## trigonal Ga₂Cu₂YLa [P3̄m1]
r2SCAN meta-GGA results
nearest-neighbour Cu–Ga distance: 2.53 Å
nearest-neighbour Y–Cu distance: 2.97 Å
nearest-neighbour La–Ga distance: 3.29 Å

## rhombohedral Y₈As₃PSe₃ [R3̄m]
r²SCAN+rVV10 results
4d orbital population per Y atom (occupied states): 2.1
4s orbital population per As atom (occupied states): 1.5
arsenic 4s band centre (filled states only, Fermi level at zero): -11.37 eV
4p orbital population per As atom (occupied states): 3.9
arsenic 4p band centre (filled states only, Fermi level at zero): -3.23 eV
3p orbital population per P atom (occupied states): 3.9

## monoclinic PuBi₂Cs₂S₆ [C2/m]
r²SCAN+rVV10 results
separation of the two highest valence bands in the VBM spin channel: 0.19 eV

## triclinic C₁₂H₁₄BrCuN₂ [P1̄]
r²SCAN+rVV10 results
average QTAIM atomic volume of N: 12.2 Å3
average QTAIM atomic volume of H: 6.3 Å3
average QTAIM atomic volume of Cu: 15.9 Å3
average QTAIM atomic volume of C: 10.3 Å3
average QTAIM atomic volume of Br: 38.9 Å3

## LiBaF4 [P-1]
r2SCAN meta-GGA results
separation of the two highest valence bands in the VBM spin channel: 0.00 eV
energy separation between the spin-up and spin-down valence-band maxima: 0.07 eV

## triclinic IrSrLi₂F₈ [P1̄]
r2SCAN meta-GGA results
separation of the two highest valence bands in the VBM spin channel: 0.04 eV

## LaAuAsO [P4/nmm]
r2SCAN meta-GGA results
average QTAIM atomic volume of La: 19.8 Å3
average QTAIM atomic volume of Au: 21.5 Å3
average QTAIM atomic volume of As: 23.3 Å3
average QTAIM atomic volume of O: 13.4 Å3

## C14H12S6 [C2/c]
r²SCAN+rVV10 results
energy above the hull (EAH): 170 meV/atom
cohesive energy Ec: 4.78 eV atom⁻¹
ρ: 1.64 g/cm^3

## orthorhombic ZnHfMg₁₄ [Amm2]
r2SCAN meta-GGA results
electronic DOS at the Fermi energy: 0.40 per eV per atom

## monoclinic SnAl₄Se₇ [Pc]
r²SCAN+rVV10 results
volume per atom: 26.4 Å3/atom

## triclinic PdCoSr₂O₆ [P1̄]
r²SCAN+U shifted to the HSE06 gap results
RI (long-wavelength limit): 3.34
electronic contribution to the dielectric constant: 11.2
index of refraction at 589 nm: 2.83
long-wavelength refractive-index anisotropy: 0.780
refractive-index anisotropy at 589 nm: 0.868
optical absorption edge at 1 μm⁻¹ (direct transitions only): 0.86 eV

## cubic AlZnY₂ [Fm3̄m]
r2SCAN meta-GGA results
formation energy per atom: -0.43 eV atom⁻¹

## monoclinic Cr₃KO₈ [C2/m]
r²SCAN+U results
hole effective mass along b: 8.1 m_e
hole effective mass mh* at 2° from [100]: 12 m_e

## rhombohedral Zn₂PtSr [R3̄m]
r2SCAN meta-GGA results
color coordinate L*: 82
redness (a*): -1
b*: 13
C* value in CIELAB color space: 13

## H3PO3 [Pna21]
r²SCAN+rVV10 results
volume per atom: 9.9 Å3/atom

## orthorhombic BiSn₃Ta₁₂ [Pmmm]
r2SCAN meta-GGA results
product of resistivity and electron mean free path along the least favourable axis: 15.3 ×10⁻¹⁶ Ω m²

## orthorhombic Ir₃NiY₄ [Pmmm]
r2SCAN meta-GGA results
N_4d(EF) of Y in states/(eV·Y atom): 0.28
N_3d(EF) of Ni in states/(eV·Ni atom): 0.61
N_5d(EF) of Ir in states/(eV·Ir atom): 0.32

## MnIrZnGa [F-43m]
r2SCAN meta-GGA results
average partial charge on manganese by Bader partitioning: 0.73 e
average partial charge on iridium by Bader partitioning: -1.40 e
average partial charge on zinc by Bader partitioning: 0.31 e
average partial charge on gallium by Bader partitioning: 0.36 e

## cubic RuFeVGe [F4̄3m]
r2SCAN meta-GGA results
interband ε2 at 3 eV: 22
interband ε2 at 5 eV: 11

## hexagonal Nb₃B₂As [P6₃/mmc]
r2SCAN meta-GGA results
product of resistivity and electron mean free path along the least favourable axis: 42.3 ×10⁻¹⁶ Ω m²

## monoclinic OsGaLi₄O₆ [C2]
r²SCAN shifted to the HSE06 gap results
optical absorption edge at 1 μm⁻¹ (direct transitions only): 2.84 eV
calculated optical absorption onset relative to Eg: 0.10 eV
optical absorption edge at 10 μm⁻¹ (direct transitions only): 3.02 eV
α_dir(589 nm): 0.00 per μm
ideal PCE at 0.5 μm absorber thickness (direct transitions only): 5.9 %

## orthorhombic InMgFrF₆ [Imma]
r2SCAN meta-GGA results
n-type DOS effective mass: 0.56 m_e
conduction-band effective DOS at 300 K: 1.1e+19 per cm³
spacing of the two lowest CBs: 2.53 eV
mh*: 11 m_e
density-of-states mass md* for holes: 13 m_e
effective density of states at the valence band edge at 300 K: 1.2e+21 per cm³

## trigonal WSeS [P3̄m1]
r²SCAN+rVV10 results
bandgap pressure coefficient αP: -94.6 meV/GPa
calculated band gap volume deformation potential: 3.80 eV
calculated V(∂Eg^dir/∂V): -0.65 eV
bulk modulus B: 40.2 GPa

## orthorhombic LiZn(CO₃)(OH) [Pmn2₁]
r2SCAN meta-GGA results
bandgap pressure coefficient αP: 69.2 meV/GPa
calculated band gap volume deformation potential: -4.05 eV
calculated V(∂Eg^dir/∂V): -4.09 eV
bulk modulus B: 58.5 GPa

## Hf5B6 [Cmmm]
r2SCAN meta-GGA results
mean imaginary part of the interband dielectric function from 800 to 2500 nm: 23

## CaCo2GeC [Cmcm]
r2SCAN meta-GGA results
interband ε2 at 0.5 eV: 28
interband ε2 at 0.75 eV: 28
interband ε2 at 1 eV: 22
interband ε2 at 1.25 eV: 21
interband ε2 at 1.5 eV: 18
interband ε2 at 2 eV: 21

## orthorhombic TiAcAsO₂ [Cmcm]
r2SCAN meta-GGA results
O quadrupolar coupling constant CQ (absolute value): 0.627 MHz
highest-frequency O NQR line: 0.181 MHz

## rhombohedral Sn₆AgNi [R3̄]
r2SCAN meta-GGA results
5p orbital population per Sn atom (occupied states): 2.4
tin 5p band centre (filled states only, Fermi level at zero): -3.11 eV

## cubic ZnPtGe [F4̄3m]
r2SCAN meta-GGA results
color coordinate L*: 87
redness (a*): -1
b*: 37
C* value in CIELAB color space: 37

## tetragonal Ni₄SrGe₄ [I4/m]
r2SCAN meta-GGA results
EFG tensor eigenvalue Vzz for Sr: 6.77 ×10²¹ V/m²
electric field gradient asymmetry η at the strontium nucleus: 0.00
Sr quadrupolar coupling constant CQ (absolute value): 49.9 MHz
highest-frequency Sr NQR line: 8.32 MHz
EFG tensor eigenvalue Vzz for Ni: -1.33 ×10²¹ V/m²
electric field gradient asymmetry η at the nickel nucleus: 0.71

## rhombohedral GaPt₄MgSc₂ [R3̄m]
r2SCAN meta-GGA results
3d orbital population per Sc atom (occupied states): 1.8
scandium 3d band centre (filled states only, Fermi level at zero): -3.21 eV
5d orbital population per Pt atom (occupied states): 9.1
platinum 5d band centre (filled states only, Fermi level at zero): -3.63 eV
4s orbital population per Ga atom (occupied states): 1.2
gallium 4s band centre (filled states only, Fermi level at zero): -7.25 eV

## orthorhombic BeB₂C₂ [Pmmn]
r²SCAN+SOC results
valence-band spin splitting: 0.00 meV
α (VB spin splitting): 0.00 eV Å
conduction-electron spin splitting: 0.00 meV
conduction-band spin-splitting coefficient α: 0.00 eV Å